Formula & Space group & Method & Result \\
\hline
VSr$_{2}$O$_{4}$ & No. 14 & r2SCAN+U & hole mass (along b) 16 m_e; hole mass (at 2° from a) 17 m_e \\
Ga$_{2}$Se$_{3}$ (digallium triselenide) & No. 12 & r2SCAN+rVV10 & hole mass (along b) 0.23 m_e; hole mass (at 2° from c) 7.7 m_e \\
Mo$_{6}$BaO$_{10}$ & No. 62 & r2SCAN+U & hole mass (along b) 2.5 m_e; hole mass (along c) 23 m_e; hole mass (along a) 23 m_e \\
Ga$_{2}$MgBiO$_{6}$ & No. 15 & DFT-r2SCAN & hole mass (along b) 3.6 m_e; hole mass (at 3° from the normal to the ab plane) 11 m_e; hole mass (at 3° from a) 16 m_e \\